DFT results

At the r²SCAN+rVV10 level, one Li atom on a free-standing graphene membrane with a F-terminated nanopore made by removing one six-membered ring, with 6 rim atoms bearing one F each (remark: not checked against measurements; the atom falls into the opening, which then holds it; leaving the opening costs more) shows an out-of-plane migration barrier through the layer from the landing site of 0.00 eV. According to r²SCAN+rVV10, one Cu atom on free-standing pristine monolayer 1H-MoS$_{2}$, at 2% biaxial tension (remark: not checked against measurements) has an out-of-plane migration barrier through the layer from the landing site of 3.22 eV. At the rev-vdW-DF2 on r²SCAN+rVV10 geometries level, single Li atom on freestanding 1H-MoTe$_{2}$ monolayer with one Te vacancy in the top Te layer (remark: not checked against measurements) shows a penetration barrier from above, relative to the landing site of 2.52 eV and a through-sheet diffusion barrier from below, starting at the landing site of 1.88 eV. According to HSE06-D3(BJ) on r²SCAN+rVV10 geometries, O/V_C-graphene (one O atom, single vacancy, free-standing sheet) (remark: r2SCAN+rVV10 missed the one such barrier measured; the top is no saddle, but the path's highest minimum; only between two bound sites, not for getting free; leaving the opening costs more; partly strain, at r2SCAN+rVV10's lattice constant) has a sheet-crossing barrier E$_{b}$ referenced to the landing site of 0.00 eV. According to rev-vdW-DF2, single Sc atom on freestanding 1H-NbS$_{2}$ monolayer with one S vacancy in the top S layer (remark: not checked against measurements) has a penetration barrier from above, relative to the landing site of 2.49 eV and a through-sheet diffusion barrier from below, starting at the landing site of 2.49 eV. At the RPBE on r²SCAN+rVV10 geometries level, single Cd atom on freestanding monolayer h-BN with a tetravacancy (one B and its three nearest neighbours missing) (remark: not checked against measurements) shows an out-of-plane migration barrier through the layer from the landing site of 3.21 eV. According to RPBE on r²SCAN+rVV10 geometries, single Li atom on freestanding 1T-PtS$_{2}$ monolayer with one S vacancy in the top S layer (remark: not checked against measurements) has a penetration barrier from above, relative to the landing site of 1.94 eV and a through-sheet diffusion barrier from below, starting at the landing site of 2.01 eV. At the rev-vdW-DF2 on r²SCAN+rVV10 geometries level, single Sb atom on a freestanding h-BN sheet, one layer thick, with a divacancy (remark: not checked against measurements; leaving the opening costs more) shows an out-of-plane migration barrier through the layer from the landing site of 1.49 eV.